DFT results

orthorhombic Bi₂S₂BrCl (space group Pmn2₁) was studied in PBE+D3(BJ), where its CBM effective mass equals 0.42 m_e.

Within PBEsol, K4Na4O2ICl3 (space group Amm2) (remark: doubtful: it relaxed to a cell whose proportions differ from the given one's by over 8%) is found to have a CBM effective mass of 0.40 m_e.